First-principles data

With binary-encounter-Bethe (BEB) theory on Hartree-Fock orbitals with an ωB97M-V threshold, we obtain for gaseous ReOBr (name: bromooxorhenium) (remark: not checked against measurements; Hartree-Fock's electronic state may differ from DFT's) a maximum total electron ionization cross section σ_max of 9.71 Å² and an electron energy at the peak of the ionisation cross section of 74 eV. Calculations on gaseous Ir(dmae)2 (name: bis(2-dimethylaminoethoxo)iridium) with binary-encounter-Bethe (BEB) theory on Hartree-Fock orbitals with an ωB97M-V threshold (remark: not checked against measurements; its ionization threshold is unsure; Hartree-Fock's electronic state may differ from DFT's) yield a maximum total electron ionization cross section σ_max of 34.8 Å² and an electron energy at the peak of the ionisation cross section of 79 eV.